CsIn3Te4 (C2/c) by r²SCAN+rVV10 → net magnetization 0.00 Bohr magnetons per atom
CoCu3 (P-6m2) by r2SCAN (remark: the magnetic order is undecided) → net magnetization 0.00 Bohr magnetons per atom